DFT results

| Crystal | Symmetry | Case | Theory | Remark | Result |
|---|---|---|---|---|---|
| scission of surface-bound CHNCH<sub>2</sub>CH<sub>2</sub>N into surface-bound NCH<sub>2</sub>CH<sub>2</sub>N and CH on the Al/Ni termination of NiAl(110) | - | - | rev-vdW-DF2 | not checked against measurements | reaction energy (each species adsorbed separately) -0.17 eV |
| low-density amorphous InGaZnO<sub>4</sub> (4.75 g/cm³) | - | O atom (bonded to 1 In, 2 Ga and 1 Zn; 2.76 Å from the defect) at an O vacancy holding one H (charge -1; as H on metal; the missing O was bonded to 1 In, 1 Ga and 2 Zn; nearest metals Zn at 1.7 Å, Ga at 2.0 Å, Zn at 2.3 Å, In at 2.5 Å and Zn at 3.2 Å) | r2SCAN meta-GGA | such values missed their lab check; a learned potential made the glass; it may ionize in a larger cell; metals trap two of the electrons, and in HSE06 such forms are almost never as stable as charge +1; the sign means little, as η is near 1 | quadrupole coupling C_Q of ¹⁷O -2.30 MHz; field-gradient asymmetry η 0.99 |
| polar orthorhombic ZrO<sub>2</sub> (space group 29) with cation-site Sm at 12.5% and compensating O vacancies on 3.12% of the O sublattice | - | stress-free, one quasi-random Zr28Sm4O62 cell, single domain, axis 1 the long one and 3 along the polarization as counted from fluorite | r2SCAN meta-GGA | not checked against measurements; a more distorted form of the stress-free polar phase is lower | piezoelectric constant e33 -0.85 C/m²; piezoelectric constant e31 -0.47 C/m²; piezoelectric constant e32 -1.04 C/m²; piezoelectric constant e15 -0.02 C/m²; piezoelectric constant e24 0.83 C/m² |
| gas-phase ion-pair formation e⁻ + LaCl2(SMe) → LaCl2⁺ + SMe⁻ + e⁻ | - | - | PBE0-D3(BJ)//ωB97X-D3(BJ) | not checked against measurements | thermochemical threshold energy at 0 K 7.91 eV |
| wurtzite GaN | P6<sub>3</sub>mc, no. 186 | defect pair of nitrogen-site oxygen and gallium-site lithium, in its lowest form at each charge | r2SCAN meta-GGA | not checked against measurements | relaxation volume (charge 0) 0.7 Å³; slope of the formation energy with tensile biaxial strain in the (001) plane (charge 0) -63 meV/%; slope of the formation energy with tensile strain under uniaxial stress along [100] (charge 0, minimum over orientations) -22 meV/%; slope of the formation energy with tensile strain under uniaxial stress along [100] (charge 0, maximum over orientations) -21 meV/% |
| rhombohedral LaAlO<sub>3</sub> | - | aluminum-site gold | DD-RSH-CAM | this charge state isn't settled | distance from the Au atom to its nearest neighbour, O (charge -1) 2.09 Å; displacement of the Au atom from the lattice site (charge -1) 0.04 Å; distance from the Au atom to its nearest neighbour, O (charge -2) 1.97 Å; displacement of the Au atom from the lattice site (charge -2) 0.84 Å |
| CH<sub>2</sub>CCHCCH<sub>2</sub> adsorbate on a Sc/Si-terminated ScSi(010) slab (bulk axes c < a < b) | - | - | RPBE//rev-vdW-DF2 | the same calculation in rev-vdW-DF2 missed its lab check | formation energy (against CH4(g) and H2(g)) 7.02 eV |
| corundum-type Ga<sub>2</sub>O<sub>3</sub> | - | aluminum interstitial, in the growth that favours it most, with chemical potentials relative to the elements of -3.27 eV for Al | r²SCAN with HSE06 band edges | a lower state may be missing; an unsure finite-size correction; not checked against measurements | formation energy with Fermi level at valence band top (charge +3) -7.11 eV; formation energy with Fermi level in mid gap -0.15 eV |
| gaseous Co(allyl) | - | name: (allyl)cobalt | B2GP-PLYP-D3(BJ)//ωB97X-D3(BJ) | the singlet is spin-contaminated, so the true gap is probably about twice this | electronic energy of the singlet relative to the triplet 0.59 eV |
| (0001) face of ruthenium with 25% of its hcp hollows filled by oxygen in a 2×2 superstructure | - | N atom (bonded to 2 H and C, and to Ru of the surface; donating 2 H bonds to O) of intact adsorbed tBuNH2, coverage 0.99 per nm² | r²SCAN ΔSCF on r²SCAN+rVV10 geometries | its lab check passed, but had no case like this | core-level N 1s binding energy (from the Fermi level, calibrated to one measured line) 399.21 eV |
| gas-phase dissociative electron attachment e⁻ + OtBu → tBu⁻ + O | - | parent molecule: tert-butoxyl radical | PBE0-D3(BJ)//ωB97X-D3(BJ) | not checked against measurements | thermochemical threshold energy at 0 K 4.10 eV |
| wurtzite ZnO with 16.7% Sr on the cation sublattice | - | stress-free, one quasi-random Zn40Sr8O48 cell, single domain | DFT-LDA | not checked against measurements | elastic constant C11 178 GPa; elastic constant C12 117 GPa; elastic constant C13 105 GPa; elastic constant C33 173 GPa; elastic constant C44 32 GPa |
| gas-phase dissociative electron attachment e⁻ + SiCpMe2 → SiMe2⁻ + Cp | - | - | B2GP-PLYP-D3(BJ)//ωB97X-D3(BJ) | not checked against measurements | thermochemical threshold energy at 0 K 1.69 eV |
| a-Si<sub>3</sub>N<sub>4</sub> with 4.3 NH<sub>2</sub>/nm² and 4.3 NH/nm² | - | tetrakis(dimethylamido)hafnium adsorbed on a full inhibitor layer of butanoic acid (bound by nPrCOOH + NH2* → C4H7O2* + NH3; 4.3 per nm²), less one molecule per cell,, 1.16 nm² cell | transition-state theory on optB88-vdW//r²SCAN+rVV10 | not checked against measurements; one patch of a glass that a learned potential made; the slab has a lower form; with estimated vibrations | Arrhenius activation energy of molecular desorption (250 °C) 0.86 eV; log10 of the rate constant of molecular desorption in s⁻¹ (150 °C) 8.8; log10 of the rate constant of molecular desorption in s⁻¹ (250 °C) 10.8; log10 of the rate constant of molecular desorption in s⁻¹ (350 °C) 12.1 |
| [Fe(C<sub>2</sub>F<sub>3</sub>O<sub>2</sub>)(H<sub>2</sub>O)<sub>5</sub>]²⁺ dissolved in water | - | octahedral, sextet, ligand bound by 1 carboxyl O; ligand, in any protonation state: trifluoroacetate | B3LYP-D4/C-PCM with 12 explicit outer waters | - | mean bond length from Fe to the ligand's carboxyl O 2.005 Å; mean bond length from Fe to water 2.049 Å; number of hydrogen bonds donated to the outer waters 8; number of hydrogen bonds accepted from the outer waters 3 |
| o-HfO<sub>2</sub> | Pca2<sub>1</sub>, no. 29 | diffusion of interstitial silver, path: the lowest for long-range travel along one line, charge +1 | r2SCAN meta-GGA | not checked against measurements | migration barrier 1.25 eV |
| N_O in amorphous In-Ga-Zn-O (In:Ga:Zn = 1:4:1) | - | - | DD-PBE0 | a learned potential made the glass; not checked against measurements, and a related check on crystals missed | standard deviation over sites of the transition level (+1/-1) 0.27 eV; standard deviation over sites of the transition level above valence band (+1/-1) 0.19 eV |
| pair of identically oriented InSe monolayers stacked as AbbA BccB | - | under a vertical pressure of 8 GPa, sites lettered from the bottom, anions in capitals | rev-vdW-DF2 with spin-orbit coupling | not checked against measurements | valence band maximum relative to the vacuum above (at 0.23 of the way from Γ to K) -5.522 eV; share of the valence band maximum on layer 1 from the bottom 53 %; share of the valence band maximum on layer 2 from the bottom 47 %; conduction band minimum relative to the vacuum above (at Γ) -4.863 eV; share of the conduction band minimum on layer 1 from the bottom 42 %; share of the conduction band minimum on layer 2 from the bottom 58 % |
| ZnEt2 adsorbed on bare AlN(10-10) | - | coverage 0.59 per nm², intact | RPBE-D3//r²SCAN+rVV10 | not checked against measurements; at best metastable, as a reacted form is lower in r2SCAN+rVV10 | adsorption energy (negative if bound) -1.96 eV |
| wz-AlN:Ca,Zr with 8.33% Ca and 8.33% Zr as percentages of all cation sites | - | (0001) film at +1% biaxial strain, one quasi-random Al40Ca4Zr4N48 cell | r²SCAN+rVV10 | - | density 3.464 g/cm³; effective polar phonon frequency (perpendicular to c) 598 cm-1; effective polar phonon frequency (along c) 522 cm-1 |
| methyl-functionalized amorphous SiO<sub>2</sub> (model of SiOCH) with 2.8 Si-CH<sub>3</sub>/nm² and 1.4 OH/nm² | - | reaction O-H* + BuCCH → O-(BuCCH·H)* (BuCCH = 1-hexyne), 1.45 nm² cell | r²SCAN+rVV10 | this method missed its lab check on barriers; one patch of a glass that a learned potential made; the slab may have a lower form | activation barrier (from the adsorbed state) 2.03 eV; transition-state energy (relative to the separated reactants) 1.26 eV |
| combined attack of HF(aq) and H<sub>3</sub>O⁺(aq) that cleaves the Si–N bond in silicon nitride modeled as the cluster Si(NH<sub>2</sub>)F<sub>2</sub>-NH<sub>2</sub> | - | 3 further explicit waters, etchant at 1 mol/L, its parts already together, associative path | LC-ωPBE-D3(BJ)/SMD//B3LYP-D4 | this method missed its lab check; in ωB97M-V/SMD it lies below a neighboring minimum, so is no barrier from that side | Gibbs energy of the first transition state relative to the separated reactants (Si-F forms and H transfer, 25 °C) 14.8 kJ/mol; Gibbs energy of the second transition state relative to the separated reactants (H transfer, 25 °C) -61.0 kJ/mol; Gibbs energy of the fourth transition state relative to the separated reactants (H transfer, 25 °C) -127.9 kJ/mol |
| reaction MoCp2* + O* → Mo(cyclo[CCHCHCHCH])(Cp)* + OH* on Mo(321) | - | - | rev-vdW-DF2 | this method puts whole depositions too far uphill | reaction energy (each species adsorbed separately) 0.20 eV |
| wz-AlN:Be,Si with 25% Be and 25% Si as percentages of all cation sites | - | stress-free, one quasi-random Al24Be12Si12N48 cell | DFT (PBEsol) | - | longitudinal sound speed along c at open circuit 11.15 km/s |